According to HISS, the (010) surface plane of orthorhombic AsGaInP in Pmm2, orthorhombic (18.3 Å film) has a calculated smallest valence-to-conduction band gap at the same k-point of 1.679 eV.
At the r2SCAN+rVV10 level, the (100) surface of β-RbCrCl3 in C2/m (6.0 Å film) (remark: not the ground state) shows a net magnetic moment μ of 0.80 μB per atom.
According to DFT (r2SCAN), nitrogen-site carbon (site 2 of 8) in monoclinic indium aluminum nitride (InAlN2) in Pm, monoclinic (6.25% C) has a unit-cell edge length a of 7.917 Å, a lattice parameter b of 3.273 Å, a c lattice constant of 7.985 Å, an average bond length at the dopant site (4 nearest neighbors) of 2.095 Å and a change in average atomic volume of 0.642 %.
According to DFT (r2SCAN), monoclinic rubidium strontium zinc sulfide (Rb2SrZn2S4) in C2/m, monoclinic has a formation enthalpy of -1.46 eV/atom.
At the DFT-PBEsol level, the (110) surface plane of tetragonal AsLa2P in P4/mmm, tetragonal (9.1 Å film) shows a specific surface energy of 0.67 J m-2.
At the DFT-PBEsol level, the (010) surface of VHf3NbC5 in Imm2 (9.0 Å film) shows a specific surface energy of 1.67 J m-2.
At the DFT (r2SCAN) level, cobalt-site ruthenium in rhombohedral La3CoBi intermetallic in R-3m, rhombohedral (1 in 7) shows a substitutional energy of -0.60 eV.
According to N12, the (110) surface plane of orthorhombic AsGaInN in Pmc21, orthorhombic (6.6 Å film) has an E_vac − E_CBM of 3.91 eV.